c-BN, native boron interstitial, charge +2, spin 1/2, about C3v symmetry, nucleus: B with 4 N at 1.47 to 1.71 Å and 1 B at 1.72 Å, 1.72 Å from the atom with the most spin, mean of 3 alike / HSE06 (remark: this charge is never the stable one; in a test radical the isotropic part was over 25% off the all-electron value) / boron-11 hyperfine tensor eigenvalue closest to zero 1.59 MHz / principal ¹¹B hyperfine coupling constant with the second-largest absolute value -9.46 MHz / largest-magnitude principal value of the ¹¹B hyperfine tensor -10.6 MHz / core contribution to A_iso(¹¹B) -1.26 MHz